TiTa5C3 (space group R3), Zr at the Ta position (Zr_Ta) (site 2 of 3), site fraction 1/20 by r²SCAN => energy of substitution 0.45 eV
Cu2HgGeSe2Te2 (space group C2), I at the Te position (I_Te), site fraction 1/8 by r2SCAN+SOC (remark: doubtful: it includes the strain energy of another functional's geometry) => energy of substitution 0.47 eV
Cs2PtTe2 (space group C2/m) by HSE06 => mean atomic volume 38.8 A^3/atom
Na2CN2(010) surface (space group C2/m), 9.9 Å thick film by LDA => EA 1.97 eV
AgAl(100) surface (space group P4/mmm), 12.8 Å thick film by r²SCAN => nearest-neighbor distance averaged over all atoms 2.773 Å, extent of the slab's atomic coordinates along the surface normal 11.27 Å, minimum distance between any two atoms 2.710 Å
MoCo2Ni (space group I4/mmm) by r²SCAN => a 3.608 Å, unit-cell parameter c 6.982 Å
AgAl5 (space group P3m1), Au substituting for Ag (site 2 of 2), 1 in 8 by r2SCAN+D4 (remark: doubtful: it includes the strain energy of another functional's geometry) => energy of substitution -0.50 eV
TaSnS4 (space group P21/m) by rev-vdW-DF2 (remark: doubtful: it includes the strain energy of another functional's geometry) => E_f -0.79 eV per atom
Ca2CdI6 (space group C2/m), sheet, 1L by LDA => EA 4.12 eV
NbWGeSi3 (space group P4mm), neutral W-on-Nb antisite, 24-atom cell by PBEsol => DOS within ~0.4 eV of EF 0.251 states/eV per atom
Mn2Fe4Co(11-20) surface (space group R3m), 4.9 Å thick film by PET-OMat-S (machine-learned potential) => surface energy σ 2.59 J/m2
Rh2Si(100) surface (space group Pnma), 5.4 Å thick film by r2SCAN+rVV10 => work function φ 4.47 eV
Cs3Rb2CuSb2 (space group R-3m) by HISS => calculated band-gap energy 1.74 eV
InAl4Sb5 (space group I-4) by PBEsol => mean atomic volume 30.1 A^3/atom
CsSnF2Br(010) surface (space group Cm), 3.6 Å thick film by PBEsol => valence band maximum below the vacuum level 5.60 eV
Ag2TeO3 (space group P21/c), (001) surface, 3.6 Å film by HSE12s => calculated Eg (direct) 3.813 eV
Au5Sn4(101) surface (space group I4/m), 11.3 Å thick film by HSE06 => work function φ 4.45 eV
TaMoN(11-20) surface (space group R3m), 5.9 Å thick film by r²SCAN => surface energy σ 2.65 J/m2
Hf6RuAl2 (space group P-62m), neutral Hf vacancy (13-fold site), 27-atom cell by HISS => DOS within ~0.4 eV of EF 0.669 states/eV per atom
W3Mo5 (space group Im-3m) by WC => DOS within ~0.4 eV of EF 0.605 states/eV per atom
Cs4Mg2Cd2Sb3As (space group Fmm2) by r²SCAN => mean atomic volume 35.6 A^3/atom
MgLa4Cu (space group P4/mmm), Au at the Mg position (Au_Mg), Au doping level: 25% by r²SCAN => DOS within ~0.4 eV of EF 1.087 states/eV per atom
AuN2Te (space group P-1) by r2SCAN+D3(BJ) => CBM effective mass 0.74 m₀
Pd3Tl2SeS (space group R3m) by LDA (remark: doubtful: it includes the strain energy of another functional's geometry) => ΔH_mix relative to Pd3Tl2Se2 (R-3m) and Pd3Tl2S2 (R-3m) 0.461 meV per atom
InFeGa (space group Cmcm) by PBEsol => net spin moment 0.05 μB/atom
Cs2HfBrI5 (space group I4mm), S at the Br position (S_Br), site fraction 1/4 by vdW-DF-cx => calculated width of the largest electronic gap close to EF 1.965 eV, calculated electronic gap between occupied and empty levels 0.000 eV
MgY6Ru5 (space group C2/m), Ag at the Ru position (Ag_Ru) (site 3 of 3), site fraction 1/10 by HSE12s => DOS within ~0.4 eV of EF 0.435 states/eV per atom
Pb2CdS3 (space group Imm2) by rev-vdW-DF2 => hole eff. mass (directional harmonic avg.) 0.556 m₀
HfZrCTe (space group P63mc) by BEEF-vdW => DOS within ~0.4 eV of EF 0.269 states/eV per atom
SrMgAuAg(11-20) surface (space group R3m), 14.0 Å thick film by r²SCAN => surface energy σ 0.78 J/m2
MgCuP (space group P-62m), (10-10) surface, 21.7 Å film by PBEsol => work function φ 3.16 eV
Cd3Hg3S4Te2 (space group P3m1) by HSE06 => calculated electronic gap between occupied and empty levels 0.128 eV